Sr2As2O2Te3 in C2/m was studied in GGA-PBEsol, where its volume equals 24.3 Å³ per atom.
NbRhCo4 in F-43m was studied in OFR2, where its net moment equals 1.04 μB per atom.